Computed values

When the Cl_{N} defect in HfN (P63/mmc) (1 in 16) is calculated with HSE, the electronic density of states near the Fermi level (within about 0.4 eV) is 0.170 states/eV per atom.

When the (110) MgBeSe2 surface (I-42d) (6.0 Å film) is calculated with GGA-PBEsol, the IP is 5.9 eV.

We ran HSE on the (100) Cd3Hg2S3Se2 surface (C2) (14.1 Å film) and found that its calculated minimum direct band gap is 1.807 eV.

When the Al_{Ti} defect in TiRh3 (Pm-3m) (1 in 8) is calculated with r2SCAN+SOC (remark: doubtful: it includes the strain energy of another functional's geometry), the ΔE_sub is 0.6 eV.

We ran r²SCAN on the Rb_{Ba} defect in BaSe2S (P-421m) (1 in 8) and found that its lattice constant a is 7.224 Å, its c lattice constant is 4.365 Å, its average of the 12 shortest interatomic distances from the doping site is 3.575 Å and its change in cell volume per atom is 1.141 %.

When the W_{Nb} defect (site 1 of 2) in ZrNb2VN4 (Pmm2) (1 in 8) is calculated with PBEsol+DMFT, the largest local d moment surviving at long times in the paramagnet is 0.269 Bohr magnetons and the largest instantaneous d-shell magnetic moment is 1.731 Bohr magnetons.

When a sheet of InGa2TeSe2 (Cm) (1 layer) is calculated with r2SCAN+D3(BJ), the mean nearest-neighbour (NN) spacing is 2.531 Å, the thickness between the outermost atoms is 5.330 Å, the lattice constant a is 3.937 Å and the b lattice parameter is 20.46 Å.

When Sr3Ti2AlO9 (P-3m1) is calculated with HSE, the electronic density of states near the Fermi level (within about 0.4 eV) is 0.306 states/eV per atom.

We ran MS-B86bl on a neutral S vacancy (next to 1 Co and 3 Ni) in FeCoNi4S8 (I-4m2) (28-atom cell) and found that its electronic density of states near the Fermi level (within about 0.4 eV) is 0.589 states/eV per atom.

When an atomically thin sheet of SnZnSSe (P3m1) (2 layers) is calculated with DFT-LDA (remark: doubtful), the IP is 5.2 eV.

We ran r²SCAN on the (101) C16 Al2Cu surface (3.8 Å film) and found that its workfunction is 4.5 eV.

We ran BLYP+D3 on Al5P4Sb (I-4) and found that its calculated minimum direct band gap is 1.921 eV.

We ran r²SCAN on the neutral v_{Pd} defect in KPdH (Cmcm) (36-atom cell) and found that its mean outward displacement of first-shell atoms from the defect site is 0.031 Å and its max. displacement of host atoms is 0.370 Å.

We ran GGA-PBEsol on the (11-20) surface of ScZn2 (P6/mmm) (4.3 Å film) and found that its γ_surf is 1.5 J m⁻².

We ran MACE-MPA-0 (machine-learned potential) on the neutral Y_{i} defect in Y8SiSe3S4 (R-3m) (32-atom cell, from the pure elements) and found that its ΔEf is 5.5 eV.

When a neutral Cl interstitial in Na3InCl6 (R3) (30-atom cell) is calculated with TASK, the total magnetization of the cell is 1 Bohr magnetons and the largest single-site spin moment (m_max) is 0.440 Bohr magnetons.

We ran GGA-PBEsol on Mg substituting for Co in Ta2Co (I4/mcm) (1 in 8) and found that its electronic density of states near the Fermi level (within about 0.4 eV) is 0.960 states/eV per atom.

We ran SevenNet-l3i5 (machine-learned potential) on HfAu5 (Cmmm) and found that its formation energy from the elements is -0.3 eV/atom.

We ran GGA-PBEsol on the neutral Zr_{Ru} defect in ZrRu2Sn (P4/mmm) (32-atom cell) (remark: doubtful: the moment doesn't fit the electron count, so bands are partly filled on this k-mesh) and found that its total magnetization of the cell is 0.829 Bohr magnetons and its largest single-site spin moment (m_max) is 0.334 Bohr magnetons.

We ran r²SCAN on the (100) TiPd5Cu2 surface (I4/mmm) (3.9 Å film) and found that its mean nearest-neighbour (NN) spacing is 2.512 Å, its height difference between the highest and lowest nuclei in the film is 2.905 Å and its minimum atomic pair distance r_min is 2.441 Å.

We ran LAK on the neutral Al_{Sb} defect in InAlPSb (P3m1) (36-atom cell) and found that its electronic density of states near the Fermi level (within about 0.4 eV) is 0.115 states/eV per atom.

When the (100) surface of PdIn2 (Fddd) (8.2 Å film) is calculated with r²SCAN, the electronic density of states near the Fermi level (within about 0.2 eV) is 0.376 states/eV per atom.

When the (10-10) ZrFeSb surface (P63mc) (11.2 Å film) is calculated with HISS, the net spin moment is 0.7 μB/atom.

When the Sn_{Fe} defect in ε-FeSi (P213) (6.25% Sn) is calculated with AK13 (remark: doubtful: the moment doesn't fit the electron count, so bands are partly filled on this k-mesh), the total magnetization of the cell is 9.837 Bohr magnetons and the largest single-site spin moment (m_max) is 1.136 Bohr magnetons.

When SrW6S8 (R-3) is calculated with GGA-PBEsol, the formation energy from the elements is -0.8 eV/atom.

We ran DFT-LDA on the (001) CsHg2GaSe4 surface (I222) (9.1 Å film) and found that its calculated minimum direct band gap is 1.631 eV.

When the Cu_{Zn} defect in ZnGeSn2O6 (R3) (1 in 4) is calculated with DD-PBE0, the calculated width of the largest electronic gap close to EF is 1.287 eV, the calculated electronic gap between occupied and empty levels is 0.000 eV, the total magnetization of the cell is 1 Bohr magnetons and the largest single-site spin moment (m_max) is 0.164 Bohr magnetons.

When the neutral Mo_{Al} defect (next to 6 Al, 3 Mo and 3 Nb) in Nb2MoAlC2 (P3m1) (48-atom cell) is calculated with GGA-PBEsol, the electronic density of states near the Fermi level (within about 0.4 eV) is 0.462 states/eV per atom.

When the Al_{Fe} defect in CoFe (P-6m2) (1 in 18) is calculated with r²SCAN (remark: doubtful), the total magnetization of the cell is 79.12 Bohr magnetons.

We ran GGA-PBEsol on the Zn_{Al} defect (site 1 of 3) in Mg5Al9 (R-3m) (1 in 36) and found that its ΔE_sub is -0.2 eV.

We ran GGA-PBEsol on La2Ni4AgSi3 (P-4m2) and found that its electronic density of states near the Fermi level (within about 0.4 eV) is 0.701 states/eV per atom.

We ran vdW-DF3-opt1 on MgZn2-type Na2Ba and found that its electronic density of states near the Fermi level (within about 0.4 eV) is 0.858 states/eV per atom.